r2SCAN+rVV10 predicts that amorphous Si₁₅C₈₅ (at.%, density 2.625 g/cm³) (remark: a learned potential made the glass) has a Young's modulus (Y) of 310 GPa, a mean coordination number of 3.46, an average distance between bonded atoms of 1.623 Å, a formation energy E_f of 0.561 eV per atom and a P of 1.3 GPa.